First-principles data

Formula	Symmetry	Functional	Result
Sc11Si10	I4/mmm, no. 139	r²SCAN	formation enthalpy -0.81 eV per atom
Sc6Ag5Zn	Immm	r²SCAN	real relative permittivity (n² − k²) at 633 nm -1.7; dielectric loss factor ε″ at 633 nm wavelength 7.4